DFT results

Crystal  System  Method  Remark  E$_{seg}$,min (from a bulk Ru substitutional site, negative if bound) [eV]
yttrium at the (10-12)[1-210] symmetric tilt grain boundary in hcp ruthenium  one solute atom per 0.69 nm²  DFT-PBEsol  the same calculation in r2SCAN missed its lab check  -1.52